DFT results

RPBE ΔSCF on r2SCAN+rVV10 geometries gives a surface Ir atom (bonded to 9 Ir, and to I of the adsorbate; level with the adsorbate-free surface's top heavy atom; one of 6 alike) beside reacted SiH2I2 (split into SiH (on Ir), H (on Ir) and 2 × I (on Ir)) on bare Ir(111) slab (at a coverage of 0.98/nm²) (remark: its lab check passed, but had no case like this; other products may be lower) a core-level Ir 4f7/2 binding energy (from the Fermi level, calibrated to one measured line) of 60.45 eV and a core-level Ir 4f7/2 binding-energy shift (relative to the substrate's own line) of -0.36 eV.